When a film with its surfaces parallel to the (100) planes of Sc$_{5}$SiSe$_{4}$ (roughly 9 Å in thickness, a {310} face of the cubic parent, outermost selenium substituted with tellurium) is calculated with HSE06, the average DOS within approximately ±0.2 eV of the Fermi level is 0.371 states/eV per atom.
We ran PBEsol on Ir5Rh (space group Amm2) and found that its average DOS within approximately ±0.2 eV of the Fermi level is 1.213 states/eV per atom.
We ran r²SCAN on the (100) face of tetragonal MgGa$_{2}$Al$_{2}$ (space group I4/mmm, tetragonal) (film thickness 6.2 Å) and found that its average DOS within approximately ±0.2 eV of the Fermi level is 0.340 states/eV per atom.
When the (100) face of tetragonal BaAu$_{2}$GaSi (space group P4/nmm, tetragonal) (film thickness 6.8 Å) is calculated with HSE06, the average DOS within approximately ±0.2 eV of the Fermi level is 0.478 states/eV per atom.
When the (11$\bar{2}$0) face of rhombohedral MgCo$_{4}$Ga$_{3}$ (space group R$\bar{3}$m, rhombohedral) (film thickness 10.1 Å) is calculated with HSE06, the average DOS within approximately ±0.2 eV of the Fermi level is 0.294 states/eV per atom.
When the (10$\bar{1}$1) face of rhombohedral Au$_{8}$AgZn$_{6}$ (space group R$\bar{3}$, rhombohedral) (film thickness 11.9 Å) is calculated with LDA, the average DOS within approximately ±0.2 eV of the Fermi level is 0.276 states/eV per atom.
We ran HSE06 on Sc3Ru3BP2 (space group P-62m) and found that its average DOS within approximately ±0.2 eV of the Fermi level is 0.156 states/eV per atom.
We ran PBEsol on the (100) face of tetragonal CaIrGa$_{3}$ (space group I4mm, tetragonal) (film thickness 8.4 Å) and found that its average DOS within approximately ±0.2 eV of the Fermi level is 0.542 states/eV per atom.
When the (001) face of monoclinic La$_{5}$Pt$_{2}$ (space group C2/c, monoclinic) (film thickness 10.8 Å) is calculated with SG4, the average DOS within approximately ±0.2 eV of the Fermi level is 1.316 states/eV per atom.
When orthorhombic Ru$_{2}$AgCu$_{3}$ (space group Amm2, orthorhombic) is calculated with MS1, the average DOS within approximately ±0.2 eV of the Fermi level is 1.117 states/eV per atom.
We ran HSE06 on the (100) face of tetragonal LaIr$_{2}$B$_{2}$C (space group I4/mmm, tetragonal) (film thickness 9.6 Å) and found that its average DOS within approximately ±0.2 eV of the Fermi level is 0.247 states/eV per atom.
We ran HSE06 on the (11$\bar{2}$0) face of hexagonal CaNiSi$_{2}$ (space group P6$_{3}$/mmc, hexagonal) (film thickness 3.8 Å) and found that its average DOS within approximately ±0.2 eV of the Fermi level is 0.388 states/eV per atom.